[r²SCAN on HSE06 geometries] anatase titania, substitutional vanadium on the titanium site, charge -1, spin 1, about C2v symmetry, nucleus: Ti with 6 O at 1.88 to 1.99 Å, 3.75 Å from the atom with the most spin, mean of 2 alike (remark: not checked against measurements): quadrupole coupling constant eQV_zz/h for titanium-47 = -9.15 MHz
[PBEsol on HSE06 geometries] AlN (aluminum nitride), oxygen-titanium pair (ON–TiAl), charge 0, spin 1, about Cs symmetry, nucleus: Ti with 3 N at 2.06 to 2.14 Å and 1 O at 2.16 Å, part of the defect and with the most spin (remark: not checked against measurements): quadrupole coupling constant eQV_zz/h for titanium-47 = -9.97 MHz
[DD-PBE0 on HSE06 geometries] antiferrodistortive strontium titanium oxide, substitutional chromium on the titanium site (CrTi), charge 0, spin 1, about C1 symmetry, nucleus: Ti with 6 O at 1.87 to 2.06 Å, 3.86 Å from the atom with the most spin, mean of 2 alike (remark: not checked against measurements; some of the distortion may be the host's own): quadrupole coupling constant eQV_zz/h for titanium-47 = 3.94 MHz